With DFT-PBE, we obtain for Ru2Ge3 (P-3m1) a calculated band gap E_g of 0.00 eV. When Ru2Ge3 (high-temperature, P-4c2) is measured, the band gap is 0.34 eV (thermal gap).
With HSE06@PBE, we obtain for Zn4TeSe3 (P-43m) (under 2 GPa) a calculated band gap E_g of 1.96 eV.
With WC, we obtain for W2MoO9 (Cmmm) (-1% (001) biaxial strain) (remark: doubtful: the gap is so narrow that the bands may be crossed or inverted) a calculated minimum vertical band gap of 0.970 eV.
With PBE0@PBE, we obtain for NaTlO (P6_3mc) a calculated minimum vertical band gap of 3.377 eV.
With r²SCAN+D3(BJ), we obtain for CrI2 (P21) (+3% biaxial strain in the (010) plane) an a of 4.026 Å, a unit-cell parameter b of 13.32 Å, a c-axis length of 4.362 Å, a density of 4.880 g/cm^3, an average distance from each atom to its closest neighbor of 2.763 Å and a minimum distance from I to its nearest neighbors of 2.763 Å. Experiment gives unstrained CrI2 (phase not stated) a density of 5.2 g/cm³.
With GW (G₀W₀@PBE), we obtain for KO3Br (R3m) (remark: doubtful: the step to a band edge, which was taken from another method's bands, may not hold here) a calculated minimum vertical band gap of 6.122 eV.
Calculations on In5PAs2Sb2 (R3m) with PET-OMat-S (machine-learned potential) yield a Hill-averaged shear modulus G_H of 21.18 GPa, an E_Hill of 54.61 GPa, an elastic stiffness constant C11 of 73.72 GPa, an elastic stiffness constant C12 of 28.48 GPa, an elastic stiffness constant C13 of 25.08 GPa and an elastic stiffness constant C33 of 83.55 GPa.
With vdW-DF2, we obtain for PbSrZr2O6 (Amm2) (remark: doubtful: it includes the strain energy of another functional's geometry) a ΔH_f of -3.23 eV atom⁻¹.
With DFT-PBEsol, we obtain for ZnCdO2 (P4/mmm) (under 3 GPa) a volumetric strain of -1.764 %.
With DFT-r2SCAN, we obtain for hcp tungsten (remark: doubtful) a mean Fermi speed of 5.477 10⁵ m/s.
With DFT-PBEsol, we obtain for epsilon-TiH2 (I4/mmm) a DOS near E_F (about ±0.2 eV) of 0.381 states/eV per atom, an isotropically averaged Drude plasma energy of 3.180 eV, an in-plane Drude plasma frequency of 3.112 eV, an unscreened plasma frequency along c of 3.313 eV, a direction-averaged ρλ of 15.03 10⁻¹⁶ Ω m² and a ρλ perpendicular to the c-axis of 15.78 10⁻¹⁶ Ω m².
Calculations on MoNbS2Se2 (P3m1) with vdW-DF-C09 yield a DOS near E_F (about ±0.2 eV) of 0.476 states/eV per atom.
With WC, we obtain for VZn3 (Pm-3m) (-4.5% (001) biaxial strain, out-of-plane dimension fixed) a lowest optical phonon frequency at Γ (imaginary shown as negative) of 185.9 cm^-1.
With SCAN, we obtain for MnNiP (P-62m) a net magnetic moment μ of 0.94 μB per atom.
Calculations on Au6CdZrSe6 (R3) (+0.75% (0001) biaxial strain) with DFT-PBEsol yield a strain energy E_s of 0.138 meV atom⁻¹ and an average in-plane normal stress (+ tensile, − compressive) of 0.199 GPa.
With DFT (LDA), we obtain for Hf2SSeTe2 (Cm) (-1% biaxial strain in the (100) plane) a DOS near E_F (about ±0.4 eV) of 0.225 states/eV per atom.